DFT results

Pd solute at the Σ9(114)[11̄0] STGB in fcc Cu, substituting on the most open Cu site, one solute atom per 1.08 nm²; r2SCAN (remark: this method missed its lab check); energy change on moving the solute from a substitutional site in bulk Cu to the segregation site: -0.33 eV